r2SCAN+rVV10 run on LaY2As3 [Immm] finished: Fermi-level density of states = 0.068 per eV per atom
r²SCAN run on monoclinic Sn₃Rh₂La₂ [#12] finished: Fermi-level density of states = 0.62 per eV per atom
r²SCAN run on monoclinic Cd₂La₃As₆ [#12] finished: Fermi-level density of states = 0.10 per eV per atom
r²SCAN run on monoclinic Cu₈K₃Te₂S₄ [#12] finished: Fermi-level density of states = 0.27 per eV per atom